Simulation summary

Compound & Space group & Functional & Result \\
\hline
La2NSe & R3m, no. 160 & r2SCAN meta-GGA & ωp 1.72 eV; Fermi velocity vF (rms) 3.19 ×10⁵ m/s; ρ0λ product 54.6 ×10⁻¹⁶ Ω m²; ωp,min 1.30 eV; largest intraband plasma frequency 1.90 eV; ρλ along the most favorable axis 45.1 ×10⁻¹⁶ Ω m² \\
CuNi3Ca2Si4 & P-4m2, no. 115 & r2SCAN meta-GGA & mean atoms-in-molecules (AIM) basin volume for Ca 12.4 Å3; mean atoms-in-molecules (AIM) basin volume for Ni 15.6 Å3; mean atoms-in-molecules (AIM) basin volume for Cu 14.5 Å3; mean atoms-in-molecules (AIM) basin volume for Si 16.4 Å3 \\
NaIn2PaTe4 & P2/m & HSE06 hybrid DFT & max. abs. magnetic moment per Pa atom (within atomic spheres) 1.04 μB \\
CaK2H3F & Immm, no. 71 & HSE06 hybrid DFT & theoretical energy gap 4.4 eV \\
Pt2NiMgO6 & Cmmm, no. 65 & HSE06 hybrid DFT & theoretical Eg (direct) 2.78 eV; theoretical band gap with SOC 2.69 eV \\
Tutton salt Cs2Fe(SO4)2·6H2O & - & r²SCAN+U & ∂Eg/∂p -36.8 meV/GPa; theoretical dE_g/d ln V 0.94 eV; theoretical hydrostatic deformation potential of the lowest direct gap (dE/d ln V) 0.94 eV; volume dependence of the magnetic moment, ∂ln m/∂ln V 0.00; incompressibility K 25.5 GPa \\
C9H13Cl2NO2 & P21 & r²SCAN+rVV10 & number of electrons in occupied 2p states per N atom 3.3; barycentre of the filled part of the N 2p band referenced to the valence band edge Ev -4.53 eV; number of electrons in occupied 3p states per Cl atom 5.0; barycentre of the filled part of the Cl 3p band referenced to the valence band edge Ev -2.81 eV \\
V4O5F7 & P1, no. 1 & r²SCAN+U & electron density-of-states effective mass 3.2 m_0; effective density of states in the conduction band at 300 K 1.5e+20 cm⁻³; splitting between the lowest CB and the next like-spin CB 0.31 eV; hole mass 29 m_0; hole DOS effective mass 22 m_0; effective valence band density of states (300 K) 2.6e+21 cm⁻³ \\